Calculations on CdMg<sub>2</sub>O<sub>6</sub>Zn<sub>3</sub> (Cm) with GGA-PBE yield an enthalpy of mixing ΔH<sub>mix</sub> from the Cm end members MgZn<sub>2</sub>O<sub>3</sub> and MgCd<sub>2</sub>O<sub>3</sub> of 17.23 meV atom⁻¹.